DFT results

Calculations on a neutral scandium monovacancy (V(Sc)) (site 1 of 2) in tetragonal Sc3Pd12Sb [P4/mmm, No. 123] (simulation box of 32 atoms) with GAM yield an average DOS within approximately ±0.4 eV of the Fermi level of 0.618 states/eV per atom.
With v2-sregTM, we obtain for tetragonal FePtCu2 [P4mm, No. 99] a calculated Eg of 0.0 eV.
With GGA-PBEsol, we obtain for a (110)-oriented tetragonal Zr8Sn surface [I4/mmm, No. 139] (20.4 Å thick film) an average DOS within approximately ±0.2 eV of the Fermi level of 1.356 states/eV per atom.
Calculations on a (11-20)-oriented hexagonal Hf3O surface [P6322, No. 182] (5.5 Å thick film) with GGA-PBEsol yield a calculated Eg of 0.0 eV.
With r2SCAN+SOC, we obtain for an arsenic-on-tellurium substitution (As(Te)) in rhombohedral ScTlTe2 [R-3m, No. 166] (1 out of 14) (remark: doubtful: it includes the strain energy of another functional's geometry) a substitutional energy of 0.9 eV.
With r2SCAN+rVV10, we obtain for a neutral tellurium monovacancy (V(Te)) (next to 1 La and 5 Y) in orthorhombic LaY3Te4 [Cmmm, No. 65] (simulation box of 48 atoms) an average DOS within approximately ±0.4 eV of the Fermi level of 0.603 states/eV per atom.
Calculations on a neutral manganese monovacancy (v(Mn)) in trigonal VMnGaC [P-3m1, No. 164] (32-atom supercell, elemental reference states) with MACE-MPA-0 (machine-learned potential) yield a formation energy of 1.8 eV.
With OFR2, we obtain for a neutral Ag vacancy in Ag2RhCl6 [R-3] (36-atom cell) an average DOS within approximately ±0.4 eV of the Fermi level of 0.762 states/eV per atom.
Calculations on the (11-20) surface of SrCoAsO6 [P312] (9.7 Å film) with PET-OMat-S+D3(BJ) (machine-learned potential) yield a surface energy σ of 0.8 J m⁻².
Calculations on triclinic ordered CuSn0.5Si0.5F6 [P-1, No. 2] with SevenNet-l3i5 (machine-learned potential) yield an average volume per atom of 13 Å³/atom.
Calculations on rhombohedral PtNi2Si3 [R3m, No. 160] with N12 yield an average DOS within approximately ±0.4 eV of the Fermi level of 0.411 states/eV per atom.
With rVV10, we obtain for a sheet of RuSe2 [C2/m] (1 layer) an ionization energy of 5.3 eV.
Calculations on a neutral selenium monovacancy (V(Se)) (3-fold site) in tetragonal Ti4MnSe8 [I-4m2, No. 119] (simulation box of 26 atoms) with PBEsol+DMFT yield a largest paramagnetic-state d-shell local moment at long times of 4.321 μB and a maximum equal-time d-shell moment of 4.383 μB.
With GGA-PBEsol, we obtain for a (11-20)-oriented hexagonal RbZnP surface [P-6m2, No. 187] (12.2 Å thick film) a calculated Eg of 1.3 eV.
Calculations on a tin-on-arsenic substitution (Sn(As)) (9-fold site) in hexagonal CaRh6As4 [P-6m2, No. 187] (1 out of 12) with GGA-PBEsol yield an average DOS within approximately ±0.4 eV of the Fermi level of 0.481 states/eV per atom.
Calculations on an oxygen-on-fluorine substitution (O(F)) in cubic Hg3S2F2 [I213, No. 199] (6.25% O doping) with HSE yield a net magnetic moment of the simulation cell (spin only) of 1 μB and a largest local magnetic moment (spin contribution) of 0.594 μB.